DFT results

We ran r2SCAN meta-GGA on an O atom (bonded to 3 Ga; 2.69 Å from the defect) at an O vacancy holding one H (charge -1; as H on metal; the missing O was bonded to 2 Ga and 1 Zn; nearest metals Ga at 1.4 Å, Ga at 2.1 Å, Zn at 2.6 Å, Ga at 2.9 Å and Ga at 3.1 Å) in amorphous In-Ga-Zn-O (In:Ga:Zn = 1:2:1) (remark: not checked against measurements; a learned potential made the glass; it may ionize in a larger cell; metals trap two of the electrons, and in HSE06 such forms are almost never as stable as charge +1; without the cell's charged background, about 0.2 eV higher per unit of positive charge; with the core hole its sign may differ) and found that its initial-state O 1s core-level shift (CLS) from the mean O binding energy in the defect-free film is 0.26 eV and its ΔE_B(O 1s, initial state) with respect to the same site in the defect-free cell is -0.01 eV. When an O atom (bonded to 4 Zn; 3.75 Å from the defect) at interstitial H (charge -1; as a hydroxyl; nearest metals Zn at 2.4 Å, In at 2.8 Å, In at 2.9 Å, In at 3.0 Å and In at 3.1 Å) in amorphous indium-zinc oxide (2:1 In:Zn) is calculated with r2SCAN meta-GGA (remark: not checked against measurements; a learned potential made the glass; metals trap two of the electrons, and in HSE06 such forms are almost never as stable as charge +1; without the cell's charged background, about 0.2 eV higher per unit of positive charge; with the core hole its sign may differ), the initial-state O 1s core-level shift (CLS) from the mean O binding energy in the defect-free film is 0.14 eV and the ΔE_B(O 1s, initial state) with respect to the same site in the defect-free cell is 0.16 eV. When an O atom (bonded to 3 Ga; 2.73 Å from the defect) at an O vacancy holding one H (charge -1; as H on metal; the missing O was bonded to 2 Ga and 1 Zn; nearest metals Ga at 1.6 Å, Ga at 1.6 Å, Zn at 2.3 Å, Ga at 2.9 Å and Ga at 3.1 Å) in amorphous gallium-zinc oxide (5:1 Ga:Zn) is calculated with r2SCAN meta-GGA (remark: not checked against measurements; a learned potential made the glass; metals trap two of the electrons; without the cell's charged background, about 0.2 eV higher per unit of positive charge; with the core hole its sign may differ), the initial-state O 1s core-level shift (CLS) from the mean O binding energy in the defect-free film is -0.44 eV and the ΔE_B(O 1s, initial state) with respect to the same site in the defect-free cell is -0.13 eV. We ran r2SCAN meta-GGA on an O atom (bonded to 2 In, 1 Ga and 1 Zn; to 2 In and 1 Zn without the defect; 2.67 Å from the defect) at an O vacancy holding one H (charge +1; as H on metal; the missing O was bonded to 1 In and 2 Ga; nearest metals Ga at 1.6 Å, In at 2.5 Å, Ga at 2.8 Å, Ga at 2.8 Å and In at 3.2 Å) in amorphous In-Ga-Zn oxide (In:Ga:Zn = 2:3:1) (remark: not checked against measurements; a learned potential made the glass; includes a lasting rearrangement of the glass; without the cell's charged background, about 0.2 eV higher per unit of positive charge; with the core hole its sign may differ) and found that its initial-state O 1s core-level shift (CLS) from the mean O binding energy in the defect-free film is 0.20 eV and its ΔE_B(O 1s, initial state) with respect to the same site in the defect-free cell is 0.30 eV. We ran r2SCAN meta-GGA on an O atom (bonded to 1 Ga and 2 Zn; 3.79 Å from the defect) at interstitial H (charge -1; as a hydroxyl; nearest metals Ga at 2.2 Å, Ga at 2.5 Å, Zn at 2.6 Å, Zn at 2.6 Å and Zn at 2.9 Å) in amorphous gallium-zinc oxide (1:5 Ga:Zn) (remark: not checked against measurements; a learned potential made the glass; it may ionize in a larger cell; metals trap two of the electrons, and in HSE06 such forms are almost never as stable as charge +1; without the cell's charged background, about 0.2 eV higher per unit of positive charge; with the core hole its sign may differ) and found that its initial-state O 1s core-level shift (CLS) from the mean O binding energy in the defect-free film is -0.24 eV and its ΔE_B(O 1s, initial state) with respect to the same site in the defect-free cell is 0.06 eV. We ran r2SCAN meta-GGA on an O atom (bonded to 2 In and 2 Zn; 2.72 Å from the defect) at an O vacancy holding one H (charge -1; as H on metal; the missing O was bonded to 3 In and 1 Ga; nearest metals In at 2.0 Å, Ga at 2.1 Å, In at 2.2 Å, In at 2.2 Å and Zn at 3.3 Å) in amorphous In-Ga-Zn oxide (In:Ga:Zn = 3:1:2) (remark: not checked against measurements; a learned potential made the glass; it may ionize in a larger cell; metals trap two of the electrons, and in HSE06 such forms are almost never as stable as charge +1; without the cell's charged background, about 0.2 eV higher per unit of positive charge; with the core hole its sign may differ) and found that its initial-state O 1s core-level shift (CLS) from the mean O binding energy in the defect-free film is -0.01 eV and its ΔE_B(O 1s, initial state) with respect to the same site in the defect-free cell is -0.34 eV. We ran r2SCAN meta-GGA on an O atom (bonded to 3 Ga; 3.56 Å from the defect) at an O vacancy (charge +2; the missing O was bonded to 2 Ga and 1 Zn; nearest metals Zn at 1.9 Å, Ga at 1.9 Å, Ga at 3.0 Å, Zn at 3.3 Å and Ga at 3.5 Å) in amorphous gallium-zinc oxide (2:1 Ga:Zn) (remark: not checked against measurements; a learned potential made the glass; without the cell's charged background, about 0.2 eV higher per unit of positive charge; with the core hole its sign may differ) and found that its initial-state O 1s core-level shift (CLS) from the mean O binding energy in the defect-free film is 0.67 eV and its ΔE_B(O 1s, initial state) with respect to the same site in the defect-free cell is 0.27 eV. We ran r2SCAN meta-GGA on an O atom (of a hydroxyl; neighbours Zn at 2.01 Å (which has 5 O), Zn at 2.09 Å (6 O), Zn at 2.40 Å (6 O); H at 0.965 Å; 0.97 Å from the defect) at interstitial H (charge -1; as a hydroxyl; nearest metals Zn at 2.4 Å, Zn at 2.6 Å, Ga at 2.7 Å, In at 2.7 Å and In at 3.0 Å) in amorphous In-Ga-Zn oxide (In:Ga:Zn = 3:2:1) (remark: not checked against measurements; a learned potential made the glass; metals trap two of the electrons, and in HSE06 such forms are almost never as stable as charge +1; includes a lasting rearrangement of the glass; without the cell's charged background, about 0.2 eV higher per unit of positive charge; with the core hole its sign may differ) and found that its initial-state O 1s core-level shift (CLS) from the mean O binding energy in the defect-free film is 0.02 eV and its ΔE_B(O 1s, initial state) with respect to the same site in the defect-free cell is 0.10 eV. When an O atom (bonded to 3 In and 1 Zn; 2.73 Å from the defect) at an O vacancy holding one H (charge -1; as H on metal; the missing O was bonded to 3 In and 1 Zn; nearest metals In at 2.2 Å, In at 2.2 Å, Zn at 2.3 Å, In at 2.3 Å and In at 3.1 Å) in amorphous indium-zinc oxide (1:2 In:Zn) is calculated with r2SCAN meta-GGA (remark: not checked against measurements; a learned potential made the glass; it may ionize in a larger cell; metals trap two of the electrons, and in HSE06 such forms are almost never as stable as charge +1; without the cell's charged background, about 0.2 eV higher per unit of positive charge; with the core hole its sign may differ), the initial-state O 1s core-level shift (CLS) from the mean O binding energy in the defect-free film is 0.15 eV and the ΔE_B(O 1s, initial state) with respect to the same site in the defect-free cell is -0.02 eV. When an O atom (bonded to 1 Ga and 3 Zn; to 1 Ga and 2 Zn without the defect; 2.66 Å from the defect) at an O vacancy holding two H (charge +2; as one H on metal and a hydroxyl; the missing O was bonded to 1 In, 1 Ga and 1 Zn; nearest metals Ga at 2.1 Å, Zn at 2.2 Å, In at 2.7 Å, Ga at 2.8 Å and Zn at 3.1 Å) in amorphous In-Ga-Zn-O (In:Ga:Zn = 1:4:1) is calculated with r2SCAN meta-GGA (remark: not checked against measurements; a learned potential made the glass; without the cell's charged background, about 0.2 eV higher per unit of positive charge; with the core hole its sign may differ), the initial-state O 1s core-level shift (CLS) from the mean O binding energy in the defect-free film is 0.61 eV and the ΔE_B(O 1s, initial state) with respect to the same site in the defect-free cell is 0.69 eV. When an O atom (bonded to 1 In and 3 Zn; 3.37 Å from the defect) at an O vacancy with one H 4.1 Å away (charge -1; as H on metal; the missing O was bonded to 2 In and 2 Zn; the metals nearest to the vacant site are Zn at 1.6 Å, In at 1.8 Å, In at 2.5 Å, In at 3.1 Å and Zn at 3.3 Å) in amorphous indium-zinc oxide (1:1 In:Zn) is calculated with r2SCAN meta-GGA (remark: not checked against measurements; a learned potential made the glass; metals trap two of the electrons, and in HSE06 such forms are almost never as stable as charge +1; without the cell's charged background, about 0.2 eV higher per unit of positive charge; with the core hole its sign may differ), the initial-state O 1s core-level shift (CLS) from the mean O binding energy in the defect-free film is 0.39 eV and the ΔE_B(O 1s, initial state) with respect to the same site in the defect-free cell is 0.12 eV. When an O atom (bonded to 3 In and 1 Ga; 3.10 Å from the defect) at interstitial H (charge -1; as a hydroxyl; nearest metals Ga at 2.3 Å, In at 2.7 Å, In at 2.8 Å, In at 2.9 Å and In at 3.1 Å) in amorphous In-Ga oxide (In:Ga = 3:1) is calculated with r2SCAN meta-GGA (remark: not checked against measurements; a learned potential made the glass; metals trap two of the electrons, and in HSE06 such forms are almost never as stable as charge +1; includes a lasting rearrangement of the glass; without the cell's charged background, about 0.2 eV higher per unit of positive charge; with the core hole its sign may differ), the initial-state O 1s core-level shift (CLS) from the mean O binding energy in the defect-free film is 0.37 eV and the ΔE_B(O 1s, initial state) with respect to the same site in the defect-free cell is 0.00 eV. When an O atom (bonded to 4 In; 2.87 Å from the defect) at an O vacancy holding one H (charge +1; as H on metal; the missing O was bonded to 4 In; nearest metals In at 1.9 Å, In at 2.2 Å, In at 2.2 Å, In at 2.7 Å and In at 3.4 Å) in amorphous In2O3 is calculated with r2SCAN meta-GGA (remark: not checked against measurements; a learned potential made the glass; without the cell's charged background, about 0.2 eV higher per unit of positive charge; with the core hole its sign may differ), the initial-state O 1s core-level shift (CLS) from the mean O binding energy in the defect-free film is 0.22 eV and the ΔE_B(O 1s, initial state) with respect to the same site in the defect-free cell is 0.00 eV. We ran r2SCAN meta-GGA on an O atom (bonded to 3 Ga; 2.58 Å from the defect) at interstitial H (charge -1; as H on metal; nearest metals Ga at 1.5 Å, Ga at 2.2 Å, Ga at 2.6 Å, Ga at 3.2 Å and Ga at 3.3 Å) in amorphous indium-gallium oxide (1:5 In:Ga) (remark: not checked against measurements; a learned potential made the glass; usually not the lowest form at this charge; without the cell's charged background, about 0.2 eV higher per unit of positive charge; with the core hole its sign may differ) and found that its initial-state O 1s core-level shift (CLS) from the mean O binding energy in the defect-free film is -0.24 eV and its ΔE_B(O 1s, initial state) with respect to the same site in the defect-free cell is 0.11 eV. We ran r2SCAN meta-GGA on an O atom (bonded to 1 In and 3 Zn; 3.35 Å from the defect) at an O vacancy (charge 0; the missing O was bonded to 1 In and 2 Zn; nearest metals Zn at 1.2 Å, In at 1.8 Å, Zn at 2.5 Å, Zn at 3.3 Å and Zn at 3.3 Å) in amorphous In-Ga-Zn-O (In:Ga:Zn = 2:1:3) (remark: not checked against measurements; a learned potential made the glass; with the core hole its sign may differ) and found that its initial-state O 1s core-level shift (CLS) from the mean O binding energy in the defect-free film is -0.12 eV and its ΔE_B(O 1s, initial state) with respect to the same site in the defect-free cell is 0.01 eV. We ran r2SCAN meta-GGA on an O atom (bonded to 4 In; 3.07 Å from the defect) at an O vacancy with one H 4.2 Å away (charge -1; as H on metal; the missing O was bonded to 1 In and 2 Ga; the metals nearest to the vacant site are Zn at 1.7 Å, In at 1.8 Å, In at 2.3 Å, In at 2.4 Å and Ga at 3.5 Å) in amorphous In-Ga-Zn oxide (In:Ga:Zn = 4:1:1) (remark: not checked against measurements; a learned potential made the glass; metals trap two of the electrons, and in HSE06 such forms are almost never as stable as charge +1; without the cell's charged background, about 0.2 eV higher per unit of positive charge; with the core hole its sign may differ) and found that its initial-state O 1s core-level shift (CLS) from the mean O binding energy in the defect-free film is 0.32 eV and its ΔE_B(O 1s, initial state) with respect to the same site in the defect-free cell is -0.12 eV. When an O atom (bonded to 1 In and 2 Ga; 3.18 Å from the defect) at an O vacancy holding one H (charge +1; as H on metal; the missing O was bonded to 2 In and 1 Ga; nearest metals Ga at 1.9 Å, In at 2.7 Å, Ga at 3.0 Å, Ga at 3.2 Å and In at 3.2 Å) in amorphous indium-gallium oxide (1:2 In:Ga) is calculated with r2SCAN meta-GGA (remark: not checked against measurements; a learned potential made the glass; without the cell's charged background, about 0.2 eV higher per unit of positive charge; with the core hole its sign may differ), the initial-state O 1s core-level shift (CLS) from the mean O binding energy in the defect-free film is 0.39 eV and the ΔE_B(O 1s, initial state) with respect to the same site in the defect-free cell is -0.18 eV. When an O atom (bonded to 4 Zn; 3.63 Å from the defect) at interstitial H (charge -1; as a hydroxyl; nearest metals Zn at 2.2 Å, Zn at 2.4 Å, Zn at 2.4 Å, Zn at 2.4 Å and Zn at 2.7 Å) in amorphous gallium-zinc oxide (1:2 Ga:Zn) is calculated with r2SCAN meta-GGA (remark: not checked against measurements; a learned potential made the glass; metals trap two of the electrons, and in HSE06 such forms are almost never as stable as charge +1; includes a lasting rearrangement of the glass; without the cell's charged background, about 0.2 eV higher per unit of positive charge; with the core hole its sign may differ), the initial-state O 1s core-level shift (CLS) from the mean O binding energy in the defect-free film is -0.49 eV and the ΔE_B(O 1s, initial state) with respect to the same site in the defect-free cell is -0.41 eV. When an O atom (of a hydroxyl; neighbours Ga at 2.00 Å (which has 5 O), In at 2.30 Å (6 O), In at 2.50 Å (5 O); H at 0.970 Å; 0.97 Å from the defect) at interstitial H (charge -1; as a hydroxyl; nearest metals Ga at 2.4 Å, In at 2.7 Å, In at 2.8 Å, Ga at 2.8 Å and In at 3.0 Å) in amorphous In-Ga oxide (In:Ga = 2:1) is calculated with r2SCAN meta-GGA (remark: not checked against measurements; a learned potential made the glass; it may ionize in a larger cell; metals trap two of the electrons, and in HSE06 such forms are almost never as stable as charge +1; without the cell's charged background, about 0.2 eV higher per unit of positive charge; with the core hole its sign may differ), the initial-state O 1s core-level shift (CLS) from the mean O binding energy in the defect-free film is 0.78 eV and the ΔE_B(O 1s, initial state) with respect to the same site in the defect-free cell is 0.79 eV. When an O atom (bonded to 2 In and 2 Zn; 3.49 Å from the defect) at interstitial H (charge +1; as a hydroxyl; nearest metals Zn at 2.3 Å, Zn at 2.3 Å, In at 2.5 Å, In at 2.6 Å and In at 2.7 Å) in amorphous indium-zinc oxide (5:1 In:Zn) is calculated with r2SCAN meta-GGA (remark: not checked against measurements; a learned potential made the glass; without the cell's charged background, about 0.2 eV higher per unit of positive charge; with the core hole its sign may differ), the initial-state O 1s core-level shift (CLS) from the mean O binding energy in the defect-free film is -0.48 eV and the ΔE_B(O 1s, initial state) with respect to the same site in the defect-free cell is 0.10 eV. We ran r2SCAN meta-GGA on an O atom (bonded to 1 In, 1 Ga and 2 Zn; 3.90 Å from the defect) at interstitial H (charge -1; as a hydroxyl; nearest metals Ga at 2.2 Å, Zn at 2.3 Å, In at 2.4 Å, In at 3.0 Å and In at 3.0 Å) in amorphous In-Ga-Zn-O (In:Ga:Zn = 2:1:1) (remark: not checked against measurements; a learned potential made the glass; it may ionize in a larger cell; metals trap two of the electrons, and in HSE06 such forms are almost never as stable as charge +1; without the cell's charged background, about 0.2 eV higher per unit of positive charge; with the core hole its sign may differ) and found that its initial-state O 1s core-level shift (CLS) from the mean O binding energy in the defect-free film is 0.23 eV and its ΔE_B(O 1s, initial state) with respect to the same site in the defect-free cell is 0.04 eV. When an O atom (bonded to 4 Zn; 3.05 Å from the defect) at interstitial H (charge -1; as a hydroxyl; nearest metals Ga at 2.3 Å, Zn at 2.3 Å, Zn at 2.6 Å, Zn at 2.7 Å and Zn at 2.8 Å) in amorphous In-Ga-Zn oxide (In:Ga:Zn = 1:3:6) is calculated with r2SCAN meta-GGA (remark: not checked against measurements; a learned potential made the glass; metals trap two of the electrons, and in HSE06 such forms are almost never as stable as charge +1; without the cell's charged background, about 0.2 eV higher per unit of positive charge; with the core hole its sign may differ), the initial-state O 1s core-level shift (CLS) from the mean O binding energy in the defect-free film is -0.17 eV and the ΔE_B(O 1s, initial state) with respect to the same site in the defect-free cell is 0.00 eV. We ran r2SCAN meta-GGA on an O atom (bonded to 2 Ga and 1 Zn; 2.42 Å from the defect) at interstitial H (charge +1; as a hydroxyl; nearest metals Ga at 2.4 Å, Zn at 2.7 Å, Ga at 2.8 Å, Zn at 2.8 Å and Ga at 3.4 Å) in amorphous Ga-Zn oxide (Ga:Zn = 1:1) (remark: not checked against measurements; a learned potential made the glass; without the cell's charged background, about 0.2 eV higher per unit of positive charge; with the core hole its sign may differ) and found that its initial-state O 1s core-level shift (CLS) from the mean O binding energy in the defect-free film is 0.47 eV and its ΔE_B(O 1s, initial state) with respect to the same site in the defect-free cell is 0.49 eV. We ran r2SCAN meta-GGA on an O atom (neighbours Ga at 1.82 Å (which has 4 O), In at 2.13 Å (3 O), In at 2.20 Å (6 O); 2.95 Å from the defect) at an O vacancy with one H 2.7 Å away (charge -1; as H on metal; the missing O was bonded to 2 In and 1 Zn; the metals nearest to the vacant site are Zn at 1.7 Å, In at 1.7 Å, In at 2.3 Å, Zn at 3.2 Å and In at 3.3 Å) in amorphous InGaZnO4 of low density (5.53 g/cm³) (remark: not checked against measurements; a learned potential made the glass; metals trap two of the electrons, and in HSE06 such forms are almost never as stable as charge +1; without the cell's charged background, about 0.2 eV higher per unit of positive charge; with the core hole its sign may differ) and found that its initial-state O 1s core-level shift (CLS) from the mean O binding energy in the defect-free film is -0.26 eV and its ΔE_B(O 1s, initial state) with respect to the same site in the defect-free cell is -0.68 eV. We ran r2SCAN meta-GGA on an O atom (bonded to 4 Zn; 3.68 Å from the defect) at interstitial H (charge +1; as a hydroxyl; nearest metals Zn at 2.2 Å, Zn at 2.4 Å, Zn at 2.5 Å, Zn at 2.6 Å and Zn at 3.0 Å) in amorphous indium-zinc oxide (1:5 In:Zn) (remark: not checked against measurements; a learned potential made the glass; includes a lasting rearrangement of the glass; without the cell's charged background, about 0.2 eV higher per unit of positive charge; with the core hole its sign may differ) and found that its initial-state O 1s core-level shift (CLS) from the mean O binding energy in the defect-free film is -0.12 eV and its ΔE_B(O 1s, initial state) with respect to the same site in the defect-free cell is 0.01 eV. We ran r2SCAN meta-GGA on an O atom (bonded to 3 In and 1 Ga; 3.73 Å from the defect) at an O vacancy with one H 4.0 Å away (charge -1; as H on metal; the missing O was bonded to 2 In and 2 Zn; the metals nearest to the vacant site are Ga at 1.6 Å, In at 1.6 Å, Zn at 2.1 Å, Ga at 3.2 Å and Zn at 3.4 Å) in amorphous In-Ga-Zn-O (In:Ga:Zn = 3:1:1) (remark: not checked against measurements; a learned potential made the glass; it may ionize in a larger cell; metals trap two of the electrons, and in HSE06 such forms are almost never as stable as charge +1; without the cell's charged background, about 0.2 eV higher per unit of positive charge; with the core hole its sign may differ) and found that its initial-state O 1s core-level shift (CLS) from the mean O binding energy in the defect-free film is 0.28 eV and its ΔE_B(O 1s, initial state) with respect to the same site in the defect-free cell is 0.00 eV.